Calculated properties

We ran hybrid DFT (HSE06) on Ti<sub>3</sub>Se(110) surface [I-4, tetragonal] (14.2 Å thick) and found that its calculated electronic band gap is 0.0 eV.
When AlGeTe<sub>3</sub> [P-31m, trigonal] is calculated with HSE06+D3, the calculated electronic band gap is 1.7 eV.
When ordered Cs<sub>0.5</sub>Rb<sub>1.5</sub>GeCl<sub>3</sub>Br [Amm2, orthorhombic] is calculated with hybrid DFT (HSE06), the calculated electronic band gap is 2.3 eV.
We ran r²SCAN-L on Mg<sub>2</sub>Au<sub>3</sub>Hg<sub>4</sub> [C2/m, monoclinic] and found that its calculated electronic band gap is 0.0 eV.
When the (100) surface of UCuSb2 [P4/nmm] (4.3 Å film) is calculated with DFT (r2SCAN), the calculated electronic band gap is 0.0 eV.
When the (110) surface of Ta5W4Al [P4/mmm] (6.9 Å film) is calculated with HSE12s, the calculated electronic band gap is 0.0 eV.
When clinopyroxene cobalt metagermanate(001) surface (7.4 Å thick) is calculated with DFT (r2SCAN), the calculated electronic band gap is 1.0 eV.
We ran DFT-PBEsol on the (10-10) surface of CaPt2In [P63/mmc] (7.9 Å film) and found that its calculated electronic band gap is 0.0 eV.
We ran DFT-PBEsol on K<sub>2</sub>HOBr(100) surface [P2<sub>1</sub>/m, monoclinic] (19.0 Å thick) and found that its calculated electronic band gap is 3.4 eV.
When the (010) surface of Bi3SeS3 [P21/m] (9.6 Å film) is calculated with PBEsol+D3(BJ), the calculated electronic band gap is 0.0 eV.
When Ir<sub>2</sub>CoNi [I-4m2, tetragonal] is calculated with DFT-PBEsol, the calculated electronic band gap is 0.0 eV.
When ordered Mg<sub>0.2</sub>Zn<sub>0.8</sub>Se<sub>0.8</sub>Te<sub>0.2</sub>(010) surface [Cm, monoclinic] (6.1 Å thick) is calculated with HISS, the calculated electronic band gap is 3.3 eV.
We ran hybrid DFT (HSE06) on Sc<sub>3</sub>As<sub>2</sub>S(010) surface [Immm, orthorhombic] (8.0 Å thick) and found that its calculated electronic band gap is 0.0 eV.
When TlAlPo<sub>2</sub> [I4/mcm, tetragonal] is calculated with sX-LDA, the calculated electronic band gap is 0.4 eV.
When La<sub>2</sub>Pd<sub>6</sub>B(0001) surface [R-3m, rhombohedral] (10.3 Å thick) is calculated with hybrid DFT (HSE06), the calculated electronic band gap is 0.0 eV.
We ran HSE12 on LaYBC<sub>2</sub>(100) surface [I4mm, tetragonal] (5.6 Å thick) and found that its calculated electronic band gap is 0.0 eV.